Computed values

PtAu [R-3m, rhombohedral], point defect V_{Pt}[0], supercell size: 32 atoms, chemical potential limit: Au-rich; PET-OMat-S (machine-learned potential); formation energy: 1.2 eV
AlBN2 [Pm, monoclinic], point defect N_{i}[0], supercell size: 32 atoms, reference: pure elements; LDA (remark: doubtful: it includes the strain energy of another functional's geometry); formation energy: 1.5 eV
sodium selenate (Na2SeO4) [Fddd, orthorhombic], point defect Se_{i}[0], supercell size: 28 atoms, reference: pure elements; LDA (remark: doubtful: it includes the strain energy of another functional's geometry); formation energy: 1.8 eV
sulfur (S) [P3_121, trigonal], point defect V_{S}[0], supercell size: 24 atoms, reference: pure elements; PBEsol; formation energy: 1.2 eV
Ni4Al3Sn [Im-3m, cubic], point defect Al_{Ni}[0], supercell size: 32 atoms, reference: pure elements; LAK (remark: doubtful: it includes the strain energy of another functional's geometry); formation energy: 2.0 eV
ordered BiSbSe0.5Te2.5 [Cm, monoclinic], point defect V_{Bi}[0] (site 2 of 2), supercell size: 30 atoms, reference: pure elements; r2SCAN+rVV10 (remark: doubtful: it includes the strain energy of another functional's geometry); formation energy: 2.5 eV
willemite-II silicon nitride, point defect V_{N}[0], supercell size: 28 atoms, chemical potential limit: N-rich; PBEsol; formation energy: 5.4 eV
Ga2AsSb [Pmm2], neutral Sb-on-As antisite (site 2 of 2), 24-atom cell, from the pure elements; PBE; formation energy: 0.4 eV
lithium aluminide (LiAl) [R-3m, rhombohedral], point defect Li_{Al}[0], +2% biaxial (111) strain, 32-atom supercell, Li-rich conditions; r2SCAN (remark: doubtful: it includes the strain energy of another functional's geometry); formation energy: -0.4 eV
sodium hydrosulfide (NaHS) [P2_1/m, monoclinic], point defect H_{i}[0], supercell size: 36 atoms, reference: pure elements; PBEsol; formation energy: 1.9 eV
sodium antimonite (NaSbO2) [C2/c, monoclinic], point defect V_{Na}[0], supercell size: 32 atoms, reference: pure elements; LDA (remark: doubtful: it includes the strain energy of another functional's geometry); formation energy: 3.5 eV
InGa5P6 [Cm], neutral Ga vacancy (site 3 of 3), 36-atom cell, from the pure elements; r2SCAN (remark: doubtful: it includes the strain energy of another functional's geometry); formation energy: 4.8 eV
hafnium ditelluride (HfTe2) [P-3m1, trigonal], point defect Te_{Hf}[0], supercell size: 27 atoms, chemical potential limit: Hf-rich; r2SCAN (remark: doubtful: it includes the strain energy of another functional's geometry); formation energy: 5.4 eV
Hf2Zr2C3N [R3m, rhombohedral], point defect C_{N}[0], supercell size: 32 atoms, reference: pure elements; r2SCAN; formation energy: 1.9 eV
GaAlNP [Pmm2, orthorhombic], point defect V_{P}[0], -0.5% biaxial strain in the (001) plane ({001} in the parent tetragonal cell), 32-atom supercell, referenced to the pure elements; LDA (remark: doubtful: it includes the strain energy of another functional's geometry); formation energy: 1.6 eV
ordered Ga0.4Al0.6Sb [R3m, rhombohedral], point defect Sb_{Ga}[0] (site 1 of 2), supercell size: 30 atoms, reference: pure elements; PBE+D3(BJ) (remark: doubtful: it includes the strain energy of another functional's geometry); formation energy: 1.6 eV
GaAlNAs [R3m, rhombohedral], point defect V_{Al}[0], supercell size: 28 atoms, reference: pure elements; LDA (remark: doubtful: it includes the strain energy of another functional's geometry); formation energy: 1.0 eV
SnSi5Ge5C [Pm, monoclinic], point defect Cu_{i}[0], supercell size: 24 atoms, reference: pure elements; PET-OMat-S (machine-learned potential); formation energy: 0.3 eV
TiTaSi4 [F222, orthorhombic], point defect V_{Ti}[0], supercell size: 36 atoms, reference: pure elements; SevenNet-l3i5 (machine-learned potential); formation energy: 3.3 eV
Hg6Se5Te [P3m1, trigonal], point defect V_{Hg}[0] (site 3 of 6), supercell size: 36 atoms, reference: pure elements; PBE+D3(BJ) (remark: doubtful: it includes the strain energy of another functional's geometry); formation energy: 1.7 eV
ordered W0.75Mo0.25Te2 [Pmm2, orthorhombic], point defect V_{W}[0] (site 2 of 3), supercell size: 24 atoms, reference: pure elements; MS2 (remark: doubtful: it includes the strain energy of another functional's geometry); formation energy: 2.7 eV
GeSiCSn [P3m1, trigonal], point defect V_{Sn}[0] (site 2 of 3), supercell size: 36 atoms, reference: pure elements; PBE (remark: doubtful: it includes the strain energy of another functional's geometry); formation energy: -2.4 eV
Mg2AsBr [R3m, rhombohedral], point defect V_{As}[0], supercell size: 28 atoms, reference: pure elements; LDA (remark: doubtful: it includes the strain energy of another functional's geometry); formation energy: 2.1 eV
Pt2AgZn [Pmmm, orthorhombic], point defect V_{Zn}[0], +1% biaxial strain in the (100) plane ({100} in the parent tetragonal cell), 32-atom supercell, referenced to the pure elements; PBE (remark: doubtful: it includes the strain energy of another functional's geometry); formation energy: 2.8 eV